First-principles data

1. Al on Cu's site in amorphous Cu50Zr50, mean over sites: PBEsol on r2SCAN geometries (remark: not checked against measurements; a learned potential made the glass; some hops end in hardly any well; only 2 sites gave a value; sites were chosen for an easy hop of the host's atom) barrier to hop into a neighbouring Cu vacancy 1.49 eV
2. Mo_Cu in a-Cu₅₀Ta₅₀, mean over sites: r2SCAN (remark: not checked against measurements; a learned potential made the glass; only 1 site gave a value; sites were chosen for an easy hop of the host's atom) barrier to hop into a neighbouring Cu vacancy 1.08 eV